Computed values

With rev-vdW-DF2, we obtain for atomic Al adsorbed on Ru(0001) precovered with 13.2 Al per nm² (1.59 nm² cell) (remark: the surface itself rearranges; the search may have missed a lower arrangement of the layer) a net charge of the adsorbed species by Bader analysis of 0.72 e, a work function shift upon adsorption of -0.02 eV and a highest unscaled harmonic adsorbate frequency ω_max of 242 cm-1.
With binary-encounter-Bethe (BEB) theory on G0W0 levels//ωB97X-D3(BJ), we obtain for gaseous CrOF (name: fluorooxochromium) (remark: not checked against measurements) a 10 eV total electron ionisation (EI) cross-section of 0.0182 Å², a 12 eV total electron ionisation (EI) cross-section of 0.112 Å², a 15 eV total electron ionisation (EI) cross-section of 0.552 Å², a 20 eV total electron ionisation (EI) cross-section of 1.80 Å², a 30 eV total electron ionisation (EI) cross-section of 3.60 Å² and a 50 eV total electron ionisation (EI) cross-section of 5.38 Å².
Calculations on an O atom (bonded to 2 In and 2 Ga; 3.66 Å from the defect) at an O vacancy holding one H (charge +1; as H on metal; the missing O was bonded to 1 In, 1 Ga and 1 Zn; nearest metals Ga at 1.8 Å, In at 2.1 Å, Zn at 2.3 Å, Ga at 3.1 Å and In at 3.7 Å) in amorphous In-Ga-Zn oxide (In:Ga:Zn = 3:2:1) with LAK on r2SCAN geometries (remark: such values missed their lab check; a learned potential made the glass) yield a ¹⁷O quadrupole coupling C_Q (eQV_zz/h) of 2.66 MHz.
With HSE06 hybrid DFT, we obtain for an O vacancy neighboring Sr substituting for Hf in m-hafnium oxide (O site with 3 Hf ligands, mean bond length 2.08 Å, net spin moment 0 μB when the charge is 0 and 1 μB when it is -1) (remark: such barriers missed their lab check, and real ones can be far lower) a classical activation energy for electron capture at charge 0, from the CC diagram of 0.00 eV and a Marcus barrier height for electron trapping at the defect with charge 0 of 0.00 eV.
Calculations on the etch step F(g) → F (on the site's own Si), with the surface's Si-Si (the named bond) parted (the first reaction of F• near the Si-Si back bond of (*Si)2SiCl2; once the site has reacted with 1 Cl2) on Si(100)-(2×1), with one Cl on each dimer atom (1.18 nm² cell) with r2SCAN+rVV10 (remark: not checked against measurements; includes the strain of a crowded layer) yield an adsorption energy E_ads prior to reaction, with negative values for exothermic adsorption of -0.56 eV.
With transition-state theory on rev-vdW-DF2//r2SCAN+rVV10, we obtain for the reaction O-H* + SiH(NMe2)3 → O-SiH(NMe2)2* + HNMe2 (first ligand exchange) on chlorinated α-Al₂O₃(0001) with 5.1 on-top Cl and 5.1 bridging OH per nm² (surface supercell of 1.37 nm²) (remark: r2SCAN+rVV10 missed its lab check on barriers) a decadic logarithm of the kinetic constant in 1/s for an intermediate crossing the barrier at 100 °C of -25.7, a decadic logarithm of the kinetic constant in 1/s for an intermediate crossing the barrier at 200 °C of -17.5, a decadic logarithm of the kinetic constant in 1/s for an intermediate crossing the barrier at 300 °C of -12.1 and a decadic logarithm of the kinetic constant in 1/s for an intermediate crossing the barrier at 400 °C of -8.3.
Calculations on iron on the silicon sublattice at the C-core 90° Shockley partial dislocation in silicon carbide (F-43m) (Burgers vector 1/6⟨112⟩, line along ⟨110⟩, glide plane (111), core structure: glide set, with the double-period reconstruction, one defect per 12.3 Å of line) with HSE06 on r2SCAN geometries (remark: the same calculation in r2SCAN missed its lab check in Si) yield an Eb to the dislocation (Eb > 0 attractive), EF − E_VBM = 0.55 eV of 1.39 eV and an Eb to the dislocation (Eb > 0 attractive), EF − E_VBM = 2.23 eV of 0.74 eV.
Calculations on single Sc atom on freestanding InSe monolayer with one Se vacancy in the top Se layer with r2SCAN+rVV10 (remark: not checked against measurements) yield an out-of-plane diffusion barrier across the sheet from the top side, from the landing site of 0.82 eV and a crossing barrier from the lower face to the upper face, with the landed adatom as initial state of 0.64 eV.